According to r²SCAN+rVV10, the (1 0 0) face of Br₄HoRb in C2/c has a surface energy of 0.10 J/m2.

According to the Bethe-Salpeter equation (on r²SCAN's bands), neodymium oxychloride in P4/nmm has a binding energy of the lowest singlet exciton by the Bethe-Salpeter equation of 0.373 eV, a height of the first bright exciton above the lowest singlet of 0.000 meV, a separation of the lowest singlet from the first that isn't dark of 0.000 meV, a total oscillator strength of the first bright exciton of 0.75 per nm³ and a best-polarised oscillator strength of the first bright exciton of 1.1 per nm³.

According to r²SCAN, HfO₅Sc₂ in Cmcm has a volume of 13.4 Å³/atom.

At the Meep, on r²SCAN+rVV10 level, BiMgRh in Pnma shows a wire-grid extinction ratio at 365 nm of 25.9 dB and a wire-grid transmittance at 365 nm of 65 %.